PET-MAD-S 1.6+D3(BJ) (machine-learned potential) gives O3SnZr [R3m, #160] (biaxially strained by -1% in the (0001) plane) an energy relative to the unstrained cell of 2.416 meV/atom and a mean in-plane stress, positive in tension of -2.677 GPa.

LDA predicts that Cd2MgSSe2 [Imm2, #44] (biaxially strained by -2.4% in the (001) plane) has an energy relative to the unstrained cell of 4.572 meV/atom and a mean in-plane stress, positive in tension of -1.220 GPa.

PBE+D3 gives zinc-blende GaP [F-43m] (+0.8% biaxial strain in the (001) plane) an energy relative to the unstrained cell of 1.041 meV/atom and a mean in-plane stress, positive in tension of 1.030 GPa.

SevenNet-l3i5 (machine-learned potential) predicts that MgZnO2 [P-4m2] (+2% biaxial strain in the (001) plane) has an energy relative to the unstrained cell of 2.751 meV/atom and a mean in-plane stress, positive in tension of 1.732 GPa.

PET-OMat-S (machine-learned potential) gives Sn2Si3Ge5 [R3m] (-2.25% biaxial strain in the (11-20) plane, other dimensions held) an energy relative to the unstrained cell of 11.79 meV/atom and a mean in-plane stress, positive in tension of -3.532 GPa.

PET-OMat-S (machine-learned potential) gives silver bismuthate [R-3, #148] (+3.6% axial strain along [0001] at fixed cross-section) an energy relative to the unstrained cell of 4.486 meV/atom and a uniaxial stress, positive in tension of 2.464 GPa.

PBE+D3 predicts that NaAgClBr [R3m] (+1% biaxial strain in the (0001) plane) has an energy relative to the unstrained cell of 0.516 meV/atom and a mean in-plane stress, positive in tension of 0.346 GPa.

PET-OMat-S (machine-learned potential) gives Ti2CN [Pmmn] (-0.8% uniaxial strain along [010]) an energy relative to the unstrained cell of 0.919 meV/atom and a uniaxial stress, positive in tension of -3.817 GPa.

PET-MAD-S 1.6 (machine-learned potential) gives Ge2O6Ti [C2, #5] (biaxially strained by +0.75% in the (001) plane) an energy relative to the unstrained cell of 0.257 meV/atom and a mean in-plane stress, positive in tension of 0.367 GPa.

PET-OMAD-S (machine-learned potential) gives SnWO5 [Pmn21] (+0.8% uniaxial strain along [001]) an energy relative to the unstrained cell of 0.398 meV/atom and a uniaxial stress, positive in tension of 1.116 GPa.

PET-OMat-S (machine-learned potential) gives Cd4HgS5 [I-4m2] (+3% shear strain between [100] and [001]) an energy relative to the unstrained cell of 1.918 meV/atom and a shear stress of 0.772 GPa.

PBE predicts that In4PAs3 [Pmm2] (+2.4% biaxial strain in the (001) plane) has an energy relative to the unstrained cell of 6.504 meV/atom and a mean in-plane stress, positive in tension of 1.537 GPa.